[transition-state theory on HSE06-D3(BJ)//r2SCAN+rVV10] OH-terminated amorphous SiO₂ (4.1 OH nm⁻²), tricarbonyl(2,3-dimethylbutadiene)ruthenium adsorbed on a full inhibitor layer of acetic acid (bound by AcOH + OH* → C2H3O2* + H2O; 3.4 per nm²), less one molecule per cell,, 1.45 nm² periodic slab, gas held at 10 Pa (remark: not checked against measurements; one patch of a glass that a learned potential made; the slab has a lower form; with estimated vibrations): log10 of the equilibrium fractional coverage by the intact molecule, ignoring reactions (250 °C) = -8.1